Computed values

compound & space group & system & theory & remark & result \\
\hline
Ca$_4$Mn$_6$O$_{13}$ & Fmm2 & - & PBE+U & - & volume per atom 15 Å³/atom \\
WMo$_2$VSe$_8$ & P$\bar{6}$m2 & +1.5% biaxial strain in (0001), no Poisson relaxation & DFT-PBE & - & calculated band gap 0.0 eV \\
InS & C2/m & biaxial ε$_∥$ = +0.5%, (001) plane & PBE+D3(BJ) & - & directionally averaged hole effective mass (harmonic mean) 0.307 m_e; strain energy 0.303 meV/atom; mean in-plane stress (negative in compression) 0.427 GPa \\
Ti$_3$C$_2$Ta & P6$_3$/mmc & - & DFT (LDA) & - & DOS within ~0.4 eV of E$_F$ 0.619 states/eV per atom \\
ZrSi$_3$O$_8$ & C222 & - & DFT (LDA) & - & calculated minimum vertical band gap 4.467 eV \\
ZrRuSi & P$\bar{6}$2m & - & DFT-PBE & doubtful: it includes the strain energy of another functional's geometry & ΔH$_f$ -0.9 eV atom⁻¹ \\
Cd3SeTe2 & P3m1 & at 6 GPa & DFT (LDA) & - & calculated band gap 0.3 eV \\
GaAl$_2$N$_3$ & P3m1 & uniaxial strain ε = +2% along [0001] & DFT-PBEsol & - & volume per atom 11 Å³/atom \\
hexagonal InGaO$_3$ & - & at 1.5 GPa & DFT-PBEsol & without LO-TO splitting & highest phonon wavenumber at q = 0 (without LO–TO splitting) 657 cm-1 \\
HfZr$_2$NbO$_8$ & Pmm2 & - & AM05 & doubtful & DOS within ~0.4 eV of E$_F$ 0.256 states/eV per atom \\
TaW2Si6 & C222 & - & DFT-PBE & - & volume per atom 14 Å³/atom \\
GeSi$_3$C$_3$Sn & C2 & - & optB88-vdW & doubtful: it includes the strain energy of another functional's geometry & ΔH$_f$ 0.3 eV atom⁻¹ \\